r²SCAN gives Ti2Nb4CN5 [No. 156] a net spin moment of 0.13 Bohr magnetons per atom.

rVV10+SOC gives Na2RuCl6 [No. 148] (same cell size and shape as Na2RuBr6) a net spin moment of 0.22 Bohr magnetons per atom.

PBEsol gives TiMnPb [No. 194] (remark: doubtful) a net spin moment of 0.73 Bohr magnetons per atom.

PBEsol gives Cu2NiPbO4 [P2/m] (on the lattice of Cu2NiSnO4) a net spin moment of 0.24 Bohr magnetons per atom.

SCAN gives TiPtCu2 [No. 123] (same cell size and shape as HfPtCu2) a net spin moment of 0.26 Bohr magnetons per atom.

WC gives TiAu2 [No. 139] a net spin moment of 0.10 Bohr magnetons per atom.

HSE12 gives Ba2MnTeO6 [Fm-3m] (remark: not the ground state) a net spin moment of 0.50 Bohr magnetons per atom.

PBEsol predicts that Cs2MoF5 [No. 123] ((001) biaxial strain, ε = +1.5%) (remark: not the ground state) has a net spin moment of 0.38 Bohr magnetons per atom.

r²SCAN gives CaMgAgEu [No. 216] (remark: not the ground state) a net spin moment of 1.87 Bohr magnetons per atom.

PBEsol predicts that Ti2Cu3Ga [No. 166] has a net spin moment of 0.45 Bohr magnetons per atom.

PBEsol predicts that CaVNiSb2 [No. 22] has a net spin moment of 0.25 Bohr magnetons per atom.

r²SCAN+rVV10 gives Zr2VFe3 [No. 166] (at 8 GPa) (remark: doubtful) a net spin moment of 0.61 Bohr magnetons per atom.

AM05+U predicts that EuMn2Sb2 [No. 156] has a net spin moment of 1.41 Bohr magnetons per atom.

r²SCAN predicts that titanium nitride (TiN) [No. 187] has a net spin moment of 0.38 Bohr magnetons per atom.

SCAN+rVV10 predicts that CdNiSnSe4 [No. 82] (remark: not the ground state) has a net spin moment of 0.29 Bohr magnetons per atom.

OFR2 gives Mn8CN [Fm-3m] a net spin moment of 2.13 Bohr magnetons per atom.

HISS gives Mn2FeZn [No. 123] (remark: doubtful: it relaxed to a cell whose proportions differ from the given one's by over 8%) a net spin moment of 2.72 Bohr magnetons per atom.

HSE06 gives MgLu2RhO6 [No. 148] a net spin moment of 0.10 Bohr magnetons per atom.

AM05 gives TiCrNiAl [No. 216] (+2.4% axial strain along [001] at fixed cross-section) a net spin moment of 0.28 Bohr magnetons per atom.

PBEsol predicts that CdNiC2O6 [No. 148] ((0001) biaxial strain, ε∥ = +2%, ε⊥ = 0) has a net spin moment of 0.20 Bohr magnetons per atom.

HSE06 predicts that ordered YMn2Sn0.5Si1.5 [No. 38] has a net spin moment of 1.58 Bohr magnetons per atom.

PBEsol+SOC gives Hf2MnFeRu4 [I4/mmm] a net spin moment of 0.90 Bohr magnetons per atom.

SOGGA predicts that BaVO2H [No. 123] has a net spin moment of 0.36 Bohr magnetons per atom.

PBEsol+U gives Rb2CrF5 [No. 123] ((001) biaxial strain, ε = +1.5%) a net spin moment of 0.00 Bohr magnetons per atom.

r²SCAN+SOC gives NbVCN [P-6m2] a net spin moment of 0.19 Bohr magnetons per atom.

HSE12 gives RbOsF6 [No. 166] (same cell size and shape as CsOsF6) a net spin moment of 0.38 Bohr magnetons per atom.

HSE06 gives FeNiCu2 [I-4m2] a net spin moment of 1.02 Bohr magnetons per atom.

r²SCAN+D3(BJ) predicts that V3GaO8 [Cm] (-3.6% uniaxial strain along [010], other dimensions held) has a net spin moment of 0.17 Bohr magnetons per atom.

r²SCAN gives PbSc2RuO6 [No. 146] ((0001) biaxial strain, ε = +2%) a net spin moment of 0.20 Bohr magnetons per atom.

r²SCAN gives CoNbO3 [No. 148] a net spin moment of 0.00 Bohr magnetons per atom.

BEEF-vdW predicts that inverse Heusler Mn2RuSn ((111) biaxial strain, ε = -1.5%) has a net spin moment of 1.81 Bohr magnetons per atom.

r²SCAN predicts that W3Mn [Fm-3m] has a net spin moment of 0.45 Bohr magnetons per atom.